DFT results

## molybdenum [Im-3m, #229], brittle cleavage along a (100) sheet of Ge solutes occupying Mo lattice sites, germanium sheet concentration 2.52/nm², equivalent to 1 in every 4 primitive planar cells, neutral supercell, split at an interlayer distance of 1.58 Å
RPBE on rescaled r²SCAN geometries results
remark: the same calculation in r2SCAN missed its lab check; may be of another magnetic state
change in the relaxed work of separation per Ge atom (its segregation energy from the crystal to the new surface, negative if it embrittles): -1.92 eV
relative change in the relaxed work of separation (from the pure crystal's): -12.8 %